DFT results

Compound	System	Method	Remark	σ_peak (O K-edge absorption, 1st of 2 peaks) [Mb]	Peak absorption cross section at the oxygen K edge (2nd peak out of 2) [Mb]
a-InGaZnO4 (cooling rate 3 K/ps)	O atom (neighbours Ga at 1.90 Å (which has 4 O), Ga at 2.02 Å (5 O), In at 2.03 Å (4 O), Zn at 2.36 Å (5 O)), quenched sample no. 5, free of defects, convolved with a 1 eV broadening function, energies calibrated on the observed peak of ZnO	LAK with a full core hole on r²SCAN geometries	not checked against measurements; a learned potential made the glass	1.09	0.55